Simulation summary

| formula | symmetry | system | method | remark | result |
|---|---|---|---|---|---|
| Ta4Al3 | P6/mmm, No. 191 | - | r²SCAN | - | lattice parameter along the a axis 5.112 Å; unit-cell parameter c 5.117 Å |
| Li2AlBS4 | I-4, No. 82 | Si atom occupying a B lattice site, 1 in 8 | r2SCAN+D3(BJ) | doubtful: the moment doesn't fit the electron count, so bands are partly filled on this k-mesh | computed largest eigenvalue gap in the neighborhood of the Fermi level 3.383 eV; computed energy gap between occupied and unoccupied states 0.000 eV |